First-principles data

According to ωB97M-V/C-PCM//B3LYP-D4 with no outer waters and a literature proton hydration energy, the aqueous equilibrium [Bi(C2H8NO)(OH)(H2O)5]³⁺ ⇌ [Bi(C2H7NO)(OH)(H2O)3]²⁺ + 2 H2O + H⁺ (ligand, in any protonation state: ethanolamine) (remark: the same calculation in ωB97M-V/SMD missed its lab check) has a −log₁₀ Ka (T = 25 °C) of -8.1. At the ωB97M-V/SMD//B3LYP-D4 with 12 explicit outer waters level, the aqueous-phase deprotonation step [Sn(C6H6O7)(OH)2(H2O)2] → [Sn(C6H5O7)(OH)2(H2O)]⁻ + H2O + H⁺ (ligand, in any protonation state: citrate) (remark: this method missed its lab check; the method's mean absolute error on like measurements is 1.6 log units) shows a −log₁₀ Ka (T = 25 °C) of -0.2 and a ΔG° of reaction at 25 °C of -1.0 kJ/mol. At the ωB97M-V/SMD//B3LYP-D4 with no outer waters and a literature proton hydration energy level, the aqueous equilibrium [Sb(H3SiO4)(OH)2] + H2O ⇌ [Sb(H2SiO4)(OH)2(H2O)]⁻ + H⁺ (ligand, in any protonation state: silicate) (remark: this method missed its lab check; the method's mean absolute error on like measurements is 4.1 log units) shows a −log₁₀ Ka (T = 25 °C) of 12.7 and a ΔG° of reaction at 25 °C of 72.5 kJ/mol. According to r2SCAN-D4/SMD//B3LYP-D4 with 12 explicit outer waters, Hg(C2HO4)(H2O)5+ = Hg(C2O4)(H2O)3 + 2 H2O + H+ (aqueous) (ligand, in any protonation state: oxalate) (remark: the same calculation in ωB97M-V/SMD missed its lab check; the method's mean absolute error on like measurements is 2.6 log units) has a −log₁₀ Ka (T = 25 °C) of -1.4. According to ωB97M-V/SMD//B3LYP-D4 with no outer waters and a literature proton hydration energy, the aqueous equilibrium [Cd(H3SiO4)(H2O)5]⁺ ⇌ [Cd(H3SiO4)(OH)(H2O)4] + H⁺ (ligand, in any protonation state: silicate) (remark: this method missed its lab check; the method's mean absolute error on like measurements is 4.1 log units) has a −log₁₀ Ka (T = 25 °C) of 10.4 and a ΔG° of reaction at 25 °C of 59.2 kJ/mol. According to PBE0-D3(BJ)/SMD//B3LYP-D4 with 12 explicit outer waters, aqueous dissociation ([Hg(NH2OH)(H2O)5]^2+ = [Hg(NH2OH)(OH)(H2O)]^+ + 3 H2O + H^+) (ligand, in any protonation state: hydroxylamine) (remark: the same calculation in ωB97M-V/SMD missed its lab check; the method's mean absolute error on like measurements is 2.2 log units) has a −log₁₀ Ka (T = 25 °C) of 2.4. According to r2SCAN-D4/SMD//B3LYP-D4 with 12 explicit outer waters, the aqueous-phase deprotonation step [Hf(HPO4)(H2PO4)(OH)(H2O)3] → [Hf(HPO4)2(OH)(H2O)2]⁻ + H2O + H⁺ (ligand, in any protonation state: phosphate) (remark: the same calculation in ωB97M-V/SMD missed its lab check; the method's mean absolute error on like measurements is 2.6 log units) has a −log₁₀ Ka (T = 25 °C) of -0.2. At the PBE0-D3(BJ)/SMD//B3LYP-D4 with no outer waters and a literature proton hydration energy level, [Au(C3H3O4)(H2O)3]²⁺(aq) ⇌ [Au(C3H3O4)(OH)(H2O)2]⁺(aq) + H⁺(aq) (ligand, in any protonation state: malonate) (remark: the same calculation in ωB97M-V/SMD missed its lab check; the method's mean absolute error on like measurements is 4.1 log units) shows a −log₁₀ Ka (T = 25 °C) of -11.2. At the ωB97M-V/SMD//B3LYP-D4 with no outer waters and a literature proton hydration energy level, the aqueous equilibrium [Ru(C10H13N2O8)(H2O)] ⇌ [Ru(C10H12N2O8)(H2O)]⁻ + H⁺ (ligand, in any protonation state: ethylenediaminetetraacetate) (remark: this method missed its lab check; the method's mean absolute error on like measurements is 4.1 log units) shows a −log₁₀ Ka (T = 25 °C) of 0.7 and a ΔG° of reaction at 25 °C of 4.3 kJ/mol. According to ωB97M-V/C-PCM//B3LYP-D4 with no outer waters and a literature proton hydration energy, the aqueous acid–base equilibrium [Ru(SO4)(H2O)5] ⇌ H⁺ + [Ru(SO4)(OH)(H2O)4]⁻ (ligand, in any protonation state: sulfate) (remark: the same calculation in ωB97M-V/SMD missed its lab check; a structure keeps a stray imaginary mode) has a −log₁₀ Ka (T = 25 °C) of 12.3. At the ωB97M-V/SMD//B3LYP-D4 with no outer waters and a literature proton hydration energy level, [Fe(NO3)(H2O)5]⁺(aq) = [Fe(NO3)(OH)(H2O)4](aq) + H⁺(aq) (ligand, in any protonation state: nitrate) (remark: this method missed its lab check; the method's mean absolute error on like measurements is 4.1 log units) shows a −log₁₀ Ka (T = 25 °C) of 7.5 and a ΔG° of reaction at 25 °C of 43.1 kJ/mol. At the r2SCAN-D4/SMD//B3LYP-D4 with 12 explicit outer waters level, the aqueous equilibrium [Ba(C3H2O4)(H2O)6] ⇌ [Ba(C3H2O4)(OH)(H2O)5]⁻ + H⁺ (ligand, in any protonation state: malonate) (remark: the same calculation in ωB97M-V/SMD missed its lab check; the method's mean absolute error on like measurements is 2.6 log units; a species may have a lower form) shows a −log₁₀ Ka (T = 25 °C) of 10.0. According to ωB97M-V/C-PCM//B3LYP-D4 with no outer waters and a literature proton hydration energy, the aqueous acid–base equilibrium [Ti(C2H4NO2)2(OH)2] ⇌ H⁺ + [TiO(C2H4NO2)2(OH)]⁻ (ligand, in any protonation state: glycinate) (remark: the same calculation in ωB97M-V/SMD missed its lab check) has a −log₁₀ Ka (T = 25 °C) of 7.3. According to DLPNO-CCSD(T)/CBS//B3LYP-D4 plus ωB97M-V/SMD solvation with no outer waters and a literature proton hydration energy, [Sc(C6H4O2)(H2O)4]⁺(aq) = [Sc(C6H4O2)(OH)(H2O)3](aq) + H⁺(aq) (ligand, in any protonation state: catecholate) (remark: the same calculation in ωB97M-V/SMD missed its lab check; the method's mean absolute error on like measurements is 4.4 log units) has a −log₁₀ Ka (T = 25 °C) of 6.7. According to r2SCAN-D4/SMD//B3LYP-D4 with no outer waters and a literature proton hydration energy, the aqueous equilibrium [Pb(C2HO4)(H2O)2]⁺ ⇌ [Pb(C2O4)(H2O)2] + H⁺ (ligand, in any protonation state: oxalate) (remark: the same calculation in ωB97M-V/SMD missed its lab check; the method's mean absolute error on like measurements is 4.0 log units) has a −log₁₀ Ka (T = 25 °C) of -0.9. At the PBE0-D3(BJ)/SMD//B3LYP-D4 with 12 explicit outer waters level, [Ru(CH2N5)(H2O)5]⁺(aq) = [Ru(CH2N5)(OH)(H2O)4](aq) + H⁺(aq) (ligand, in any protonation state: 5-aminotetrazolate) (remark: the same calculation in ωB97M-V/SMD missed its lab check; the method's mean absolute error on like measurements is 2.2 log units) shows a −log₁₀ Ka (T = 25 °C) of 6.7. According to ωB97M-V/SMD//B3LYP-D4 with no outer waters and a literature proton hydration energy, the aqueous equilibrium [TeCl(OH)3(H2O)2] ⇌ [TeOCl(OH)2(H2O)]⁻ + H2O + H⁺ (remark: this method missed its lab check; the method's mean absolute error on like measurements is 4.1 log units) has a −log₁₀ Ka (T = 25 °C) of 3.8 and a ΔG° of reaction at 25 °C of 21.7 kJ/mol. According to r2SCAN-D4/SMD//B3LYP-D4 with no outer waters and a literature proton hydration energy, [Cu(NO3)(H2O)5]⁺(aq) = [Cu(NO3)(OH)(H2O)4](aq) + H⁺(aq) (ligand, in any protonation state: nitrate) (remark: the same calculation in ωB97M-V/SMD missed its lab check; the method's mean absolute error on like measurements is 4.0 log units) has a −log₁₀ Ka (T = 25 °C) of 6.0. At the ωB97M-V/SMD//B3LYP-D4 with no outer waters and a literature proton hydration energy level, the ionization equilibrium [Ta(C2H3O2)(OH)5]⁻ ⇌ H⁺ + [TaO(C2H3O2)(OH)4]²⁻ in water (ligand, in any protonation state: acetate) (remark: this method missed its lab check; the method's mean absolute error on like measurements is 4.1 log units) shows a −log₁₀ Ka (T = 25 °C) of 8.7 and a ΔG° of reaction at 25 °C of 49.7 kJ/mol. At the PBE0-D3(BJ)/SMD//B3LYP-D4 with 12 explicit outer waters level, [Sc(C4H4O6)(H2O)4]⁺(aq) = [Sc(C4H3O6)(H2O)4](aq) + H⁺(aq) (ligand, in any protonation state: L-tartrate) (remark: the same calculation in ωB97M-V/SMD missed its lab check; the method's mean absolute error on like measurements is 2.2 log units) shows a −log₁₀ Ka (T = 25 °C) of 2.2. According to r2SCAN-D4/SMD//B3LYP-D4 with 12 explicit outer waters, [Ce(C2H6O7P2)(H2O)6]⁺(aq) = [Ce(C2H5O7P2)(H2O)6](aq) + H⁺(aq) (ligand, in any protonation state: 1-hydroxyethane-1,1-diphosphonate) (remark: the same calculation in ωB97M-V/SMD missed its lab check; the method's mean absolute error on like measurements is 2.6 log units; Ce's f orbital was held fixed, which can move it by several kJ/mol) has a −log₁₀ Ka (T = 25 °C) of 4.1. At the PBE0-D3(BJ)/SMD//B3LYP-D4 with no outer waters and a literature proton hydration energy level, [Ba(NO3)(H2O)8]⁺(aq) = [Ba(NO3)(OH)(H2O)7](aq) + H⁺(aq) (ligand, in any protonation state: nitrate) (remark: the same calculation in ωB97M-V/SMD missed its lab check; the method's mean absolute error on like measurements is 4.1 log units) shows a −log₁₀ Ka (T = 25 °C) of 18.3. According to ωB97M-V/C-PCM//B3LYP-D4 with no outer waters and a literature proton hydration energy, aqueous dissociation ([Sc(C6H5O2)(H2O)6]^2+ = [Sc(C6H4O2)(H2O)4]^+ + 2 H2O + H^+) (ligand, in any protonation state: catecholate) (remark: the same calculation in ωB97M-V/SMD missed its lab check) has a −log₁₀ Ka (T = 25 °C) of -4.6. At the DLPNO-CCSD(T)/CBS//B3LYP-D4 plus ωB97M-V/SMD solvation with no outer waters and a literature proton hydration energy level, the reaction [Sc(HSO4)(H2O)6]²⁺ ⇌ [Sc(SO4)(H2O)5]⁺ + H2O + H⁺ in aqueous solution (ligand, in any protonation state: sulfate) (remark: the same calculation in ωB97M-V/SMD missed its lab check; the method's mean absolute error on like measurements is 4.4 log units) shows a −log₁₀ Ka (T = 25 °C) of -10.3.